Computed values

formula & space group & functional & average Bader charge of La [e] & average Bader charge of Cu [e] & average Bader charge of Ge [e] \\
\hline
La$_2$CuGe & P2$_1$/m, no. 11 & r2SCAN & 1.23 & -0.94 & -1.51 \\